crystal, space group, system, theory, result
HfWTi2O8, Cm, +3% uniaxial strain along [010], r2SCAN meta-GGA, first-shell O bond distance (max.) 2.272 Å; average strain perpendicular to the loading direction -0.746 %
AlNbO₄, P2₁/c, 3 GPa, GGA-PBEsol, first-shell O bond distance (max.) 2.023 Å; volume strain ε_V -1.163 %